Calculated properties

1. In₂SeTe (P1, No. 1), As atom occupying a Se lattice site (site 3 of 4), site fraction 1/8: PBE+D3(BJ) (remark: doubtful) energy of substitution 1.39 eV
2. Cu, substitutional Mn, site fraction 1/27: DFT-PBE energy of substitution 0.39 eV